| compound | space group | theory | magnetocrystalline anisotropy constant [MJ/m³] | magnetocrystalline anisotropy energy [meV per magnetic atom] |
|---|---|---|---|---|
| Rh5 Ru1 V6 | P2/m | r2SCAN+SOC | 0.15 | 0.037 |
| Ca1 O6 Rh1 Sr2 | Fm-3m | r2SCAN+SOC | 0.35 | 0.30 |